Formula  Symmetry  Method  Remark  Result
triclinic SrV3B4O12  P1  PBEsol+U  signs depend on the cell's orientation  d11 -0.6 pC/N; d12 -3.1 pC/N; d13 0.0 pC/N; d14 -2.0 pC/N; d15 0.4 pC/N; d16 -8.3 pC/N
MgHgS2  Cm  r²SCAN  signs depend on the cell's orientation  d31 -3.0 pC/N; d32 7.8 pC/N; d33 -4.9 pC/N; d35 8.5 pC/N
tetragonal VTa9O25  I-4  r²SCAN  signs depend on the cell's orientation  d14 1.3 pC/N; d15 -1.2 pC/N; d31 -0.4 pC/N; d36 1.0 pC/N
monoclinic Mg4SiS6  Cc  r²SCAN  signs depend on the cell's orientation  d31 -4.4 pC/N; d32 -4.9 pC/N; d33 6.2 pC/N; d35 0.6 pC/N
monoclinic SbAsP2  Cm  r²SCAN+rVV10 and r²SCAN  signs depend on the cell's orientation  d11 8.8 pC/N; d12 -1.0 pC/N; d13 -3.3 pC/N; d15 33.4 pC/N; d24 -3.8 pC/N; d26 1.3 pC/N
orthorhombic NiMnO3H  Cmc21  r²SCAN+U and HSE06  signs depend on the cell's orientation  d15 0.7 pC/N; d24 1.0 pC/N; d31 0.5 pC/N; d32 1.8 pC/N; d33 -3.3 pC/N
orthorhombic Ag2GeTe2S  Cmc21  r²SCAN+rVV10 and r²SCAN  signs depend on the cell's orientation  d15 -9.7 pC/N; d24 4.9 pC/N; d31 6.0 pC/N; d32 -4.3 pC/N; d33 -6.0 pC/N
cubic RhAsTe  P213  r²SCAN  signs depend on the cell's orientation  d14 2.4 pC/N
triclinic InZn3AgS5  P1  r²SCAN  signs depend on the cell's orientation  d11 3.8 pC/N; d12 -2.3 pC/N; d13 -2.2 pC/N; d14 0.0 pC/N; d15 0.7 pC/N; d16 0.1 pC/N
orthorhombic Al4CaBaO8  Imm2  r²SCAN  signs depend on the cell's orientation  d15 3.5 pC/N; d24 0.8 pC/N; d31 1.7 pC/N; d32 3.3 pC/N; d33 -9.5 pC/N
orthorhombic Ti2ZrPb3O9  Pmm2  r²SCAN  signs depend on the cell's orientation  d15 -207 pC/N; d24 -109 pC/N; d31 17.4 pC/N; d32 14.4 pC/N; d33 -78.4 pC/N
trigonal GeSi3O8  P3221  r²SCAN  signs depend on the cell's orientation  d11 3.1 pC/N; d14 0.3 pC/N